DFT results

Within HSE06 on r2SCAN geometries, a Ga atom (bonded to 4 O; 2.31 Å from the defect) at an O vacancy holding two H (charge +2; as one H on metal and a hydroxyl; the missing O was bonded to 3 Ga; nearest metals Ga at 1.9 Å, Ga at 2.2 Å, Ga at 2.3 Å, In at 3.5 Å and Ga at 3.7 Å) in indium gallium oxide (amorphous, 1 In per 5 Ga) (remark: such values missed their lab check; a learned potential made the glass) is found to have a ⁷¹Ga quadrupolar coupling constant C_Q of 29.0 MHz.